Computed values

When cubic Co3Nb [Pm-3m] (cell parameters taken from NbRu3) is calculated with MACE-MPA-0 (machine-learned potential) (remark: without LO-TO splitting), the highest zone-center phonon is 114 cm⁻¹.
When TiTaO4 [Cmmm] (+1% biaxial strain in the (100) plane) is calculated with SevenNet-0 (machine-learned potential), the energy relative to the unstrained cell is 2.911 meV/atom and the mean in-plane stress, positive in tension is 3.983 GPa.